Simulation summary

At the vdW-DF2 level, CdNiLa (space group P6̄2m) shows a volume of 24.6 Å³/atom.